Calculated properties

With r²SCAN, we obtain for a pair made of the C vacancy and P substituting for Si (V_C–P_Si) in 4H-SiC in #186 (hexagonal (h) Si site and quasicubic (k) C site, spin moment 0 μB (q = +3) and 1 μB (q = +2), metastable at q = +2) (remark: the pair isn't bound at some charges; such energies were too low in their lab check) a vertical luminescence energy for conduction-band electron capture, initial defect charge +3 of 1.92 eV and an optical ionization energy (vertical) for hole detrapping from charge +3 of 0.69 eV. Calculations on an F atom (bonded to 3 Ta of the surface; one of 2 alike) of reacted MoF6 (split into F4Mo (on Ta) and 2 × F (on Ta)) on bare θ-TaN(0001), ending in Ta (adsorption density 1.12 nm⁻²) with r2SCAN+rVV10 (remark: the surface is metastable, as it has a lower form; other products may be lower) yield a shortest F–Ta_surf bond distance of 2.09 Å, a distance from F to the farthest surface Ta atom bonded to it of 2.34 Å and a perpendicular height above the outermost heavy atom of the adsorbate-free substrate of 1.3 Å. With r²SCAN, we obtain for H_O (one H on an O site) in amorphous In-W-Zn oxide with In:W:Zn = 3:1:2 (q = -1, d(H–Zn) = 1.68 Å, d(H–In) = 1.90 Å, d_min(H···O) = 2.65 Å) (remark: a learned potential made the glass; this method's wavenumbers just missed their lab check) a frequency of the highest harmonic H mode of 1578 1/cm and a Bader charge on H of -0.46 e. With GGA-PBEsol, we obtain for the band of the rock of NH2 bonded to Si (5 modes per cell) at the reacting site before the step N-H* + Hf(NEtMe)4 → N-Hf(NEtMe)3* + HNEtMe on β-Si3N4(0001) with 6.0 NH2 and 6.0 NH per nm² (1.5 nm² cell) (remark: not checked against measurements; rough, from few k-points) an infrared intensity per cell, sum of the two in-plane polarizations of 720 km/mol.